HSE06 run on (110) Ga₂GeTe surface (I4̄2d), thickness t = 8.4 Å finished: calculated smallest direct gap = 1.546 eV
HISS+SOC run on (110) CsZnInP₂ surface (C2/m), thickness t = 11.9 Å finished: calculated smallest direct gap = 1.615 eV
optB88-vdW run on SrInAlTe₄, (100)-oriented film, ~12 Å thick, indexed on the ordered crystal's axes, outermost Te replaced by Se finished: calculated smallest direct gap = 1.404 eV
HSE06 run on In4GaP5 (I-4m2), (100) surface, 6.1 Å film finished: calculated smallest direct gap = 1.513 eV [experiment: bulk Ga0.2In0.8P (alloy, F-43m): band gap 1.54 eV (single crystal, 300 K, direct, absorption)]
HSEsol run on TlInF₃ (C2/m) finished: calculated smallest direct gap = 3.595 eV
r²SCAN run on Na2Li2SrP2 (R-3m), (11-20) surface, 8.8 Å film finished: calculated smallest direct gap = 1.306 eV
HSE06 run on SiS₂, (010)-oriented film, t ≈ 12 Å, outermost S atoms replaced with Se finished: calculated smallest direct gap = 3.297 eV
HSE06 run on (112̄0) ZnBi₂O₆ surface (P3̄1m), thickness t = 8.2 Å finished: calculated smallest direct gap = 2.287 eV [experiment: bulk ZnBi2O6 (trirutile, P42/mnm): band gap 1.53 eV]
HISS run on (100) RhNiP surface (P4/nmm), thickness t = 3.5 Å (remark: doubtful) finished: calculated smallest direct gap = 0.359 eV
HISS run on Sn₂Mo₂S₅Se₃ (Cm), atomically thin sheet, 1L finished: calculated smallest direct gap = 1.127 eV
HSE06+D3(BJ) run on beta-TeI, atomically thin sheet, 2 layers thick finished: calculated smallest direct gap = 1.612 eV, hole mass (harmonic mean over directions) = 1.106 m_e [experiment: bulk TeI (α, P-1): band gap 1.3 eV (single crystal, electrical conductivity vs temperature)]
r²SCAN run on (110) BaAg₂SiSe₂Te₂ surface (Fmm2), thickness t = 10.9 Å finished: calculated smallest direct gap = 1.415 eV
HISS run on CoVO₄ (Cmcm) finished: calculated smallest direct gap = 4.204 eV
sX-LDA run on YScInN3 (P4/nmm) finished: calculated smallest direct gap = 1.435 eV
HSEsol run on CuHgSI (Pna2₁) finished: calculated smallest direct gap = 1.696 eV
TASK run on (100) CdHg₂STe₂ surface (Cmc2₁), thickness t = 13.3 Å finished: calculated smallest direct gap = 1.576 eV